Simulation summary

With r2SCAN, we obtain for Ba4AsS3 [Pm-3m] a DOS within ~0.2 eV of EF of 0.523 states/eV per atom, a polycrystalline shear modulus in the Voigt-Reuss-Hill approximation of 21.00 GPa, a modulus of elasticity (Hill average) of 53.87 GPa, an elastic modulus C11 of 81.84 GPa, an elastic modulus C12 of 21.00 GPa and an elastic modulus C44 of 16.33 GPa.